Simulation summary

crystal & symmetry & system & functional & work function [eV] & measured \\
\hline
(010) La4Pt3Te surface & Cmcm & - & r²SCAN+rVV10 & 3.47 & - \\
(110) Y3GaC surface & Pm-3m & - & r²SCAN+rVV10 & 2.40 & - \\
(112) Zr4SiAs surface & P4/mcc & - & r²SCAN & 3.40 & - \\
(221) rutile tungsten dioxide surface & P4_2/mnm & - & r²SCAN & 4.43 & WO2 (P21/c): work function 4.95 eV \\
(120) Zr5Te4 surface & I4/m & - & r²SCAN & 3.53 & - \\
Zn2V4O9 & P-1 & (10-4) surface & r²SCAN+U+rVV10 & 4.94 & - \\
NbRuP & Pnma & (210) surface & r²SCAN & 4.40 & - \\
V3W4Mo4 & C2/m & (510) surface & r²SCAN & 4.14 & - \\
MnPt & P4/mmm & (101) surface & r²SCAN & 4.92 & - \\
(110) Sr2CuN2 surface & I4/mmm & - & r²SCAN+rVV10 & 2.98 & - \\
(100) titanium surface & Pm-3n & - & r²SCAN & 3.80 & Ti (P63/mmc): work function 4.33 eV (approximate) \\
(21-30) hexagonal palladium monotelluride surface & - & - & LDA & 4.97 & - \\